DFT results

Crystal; Space group; Functional; ΔE_f [eV/atom]; observed
dinickel orthosilicate; Fd-3m; HSE06; -2.1; formation enthalpy = -328 kcal/mol, or -2.03 eV/atom (spinel, 298 K)